Computed values

| Crystal | Space group | Functional | Theoretical energy band gap [eV] |
|---|---|---|---|
| monoclinic NiRh6Zn | C2/m | DFT (r2SCAN) | 0.00 |
| La2CuAsS5 | Cmc21 | hybrid DFT (HSE06) | 1.16 |
| BaPtSi | P21/c | hybrid DFT (HSE06) | 0.00 |
| monoclinic BrNpO2 | P21/m | hybrid DFT (HSE06) | 2.37 |